DFT results

When ScInTe₃ (Cmc2₁) is calculated with rev-vdW-DF2, the formation energy is -0.74 eV per atom.
When Na₂ZnF₄ (Pbam) is calculated with HSE06, the computed least direct gap is 7.05 eV, the density is 3.62 g/cm³ and the energy above competing phases is -4 meV/atom.
We ran r²SCAN on Mn₇InN₂ (P4/mmm) and found that its shear modulus is 71 GPa and its Young's modulus is 174 GPa.
We ran r2SCAN with spin-orbit coupling on Bi₂GeTe₄ (R3̄m) and found that its inversion energy by r2SCAN (negative if inverted) is -0.37 eV.
When Ti₂VO₅ (C2/c) is calculated with r2SCAN+U, the lead of parallel spins over the best other order is -3.9 meV per magnetic atom.
We ran r²SCAN on a neutral Ni vacancy in NiAsO4 (I41md) (Ni-rich) and found that its formation energy is 5.62 eV.
We ran r2SCAN+rVV10 on ordered SnSe₀.₅S₀.₅ (Pmn2₁) and found that its bulk modulus is 31 GPa.
When SrSiTeO₆ (P312) is calculated with an estimate of Ce³⁺'s light (r2SCAN+U ΔSCF and a learned potential's force constants), the estimated Stokes shift of Ce³⁺ is 0.22 eV and the estimated width of each of Ce³⁺'s two emission bands at 300 K is 209 meV.
We ran r²SCAN on HoNiAl(101̄0) surface (P6̄2m) (no spin) and found that its surface energy is 1.59 J/m².
We ran r²SCAN on Ti3Cl (Cmcm) (no spin) and found that its density is 4.89 g/cm³, its cohesive energy is 4.15 eV/atom and its states at Fermi level is 0.822 per eV per atom.
We ran r2SCAN+rVV10 on AgSn₂Te₃ (Immm) and found that its bulk modulus is 54 GPa.
We ran r2SCAN+rVV10 on Na24Er7GaBr48 (P-1) (remark: 4f levels left out) and found that its computed band gap is 3.22 eV.
When RuIr₃O₈(001) surface (Immm) is calculated with r²SCAN, the work function is 5.97 eV.
When K11In6Bi9 (P-1) is calculated with r2SCAN+rVV10, the magnetic moment is 0.00 μB per atom.
When the neutral point defect Vac(O) in Ca₂MnAlO₅ (Ima2) (O-rich) is calculated with r²SCAN, the formation energy is 4.13 eV.
We ran r²SCAN on pseudowollastonite-type BaGeO₃ and found that its formation energy is -2.50 eV per atom.
When La₃ZnO (Cmcm) is calculated with r2SCAN+rVV10, the density is 6.69 g/cm³, the energy above competing phases is 37 meV/atom, the cohesive energy is 4.80 eV/atom and the states at Fermi level is 0.66 per eV per atom.
When La₃Mg₇Sn₄ (C2/m) is calculated with r2SCAN+rVV10, the magnetic moment is 0.00 μB per atom.
We ran HSEsol on La₃Au₃Bi₄ (I4̄3d) and found that its computed least direct gap is 0.84 eV, its density is 11.37 g/cm³ and its energy above competing phases is -80 meV/atom.
When SrCu₂O₂ (I4₁/amd) is calculated with r2SCAN+rVV10, the depth of the self-trapped hole's level is 0.42 eV and the hole self-trapping energy is 0.057 eV.
When Ca₃NF₃ (Pm3̄m) is calculated with an optimally tuned hybrid, the computed band gap is 4.29 eV.
We ran the study of adsorption in HSE06+D4 (starting from r2SCAN's structures) on the (010) surface of AgGeSiP3 (Cc) (slab: large) and found that its adsorption energy of CO by HSE06+D4 is -0.44 eV.
We ran r²SCAN on the (21-37) surface of Fe5Co2 (R-3m) and found that its work function is 4.17 eV.
We ran r²SCAN on Ra₃Ru₂O₇ (I4/mmm) and found that its formation energy is -2.07 eV per atom.
When Cr on B's site in AgBS2 (I-42d) is calculated with the study of a defect (r2SCAN, against HSE06's band edges), the defect's formation energy in mid-gap, under the growth that favours it is 1.13 eV.
We ran HSE06 on ordered Cd₀.₇₅Zn₀.₂₅Te (I4̄2m) and found that its computed least direct gap is 1.68 eV and its computed band gap with spin-orbit coupling is 1.38 eV.
When MnFe₃Si₄ (R3) is calculated with GGA-PBEsol, the density is 6.45 g/cm³, the energy above competing phases is 7 meV/atom and the states at Fermi level is 0.70 per eV per atom.
We ran r²SCAN on Ce₂ThB₆C₃ (R3̄m) and found that its magnetic moment is 0.00 μB per atom.
When Zn₂TaN₃ (Cmc2₁) is calculated with HSE06 with spin-orbit coupling where it matters, over all directions, the electron effective mass is 0.80 electron masses.
When Ag3AuCd (P21/m) is calculated with r²SCAN, the formation energy is -0.09 eV per atom.
When BaNd₂S₄ (I4̄2d) is calculated with GW (G0W0 from r2SCAN) (remark: 4f levels left out), the computed band gap is 3.28 eV.
When TaGa2 (Cmcm) is calculated with r²SCAN, the elongation of the equilibrium shape is 1.07, the flatness of the equilibrium shape is 1.06, the share of the equilibrium shape on its main form of face is 44 %, the mean surface energy of the equilibrium shape is 1.71 J/m², the formation energy of a 5 nm particle is -0.013 eV per atom and the sphericity of the equilibrium shape is 0.94.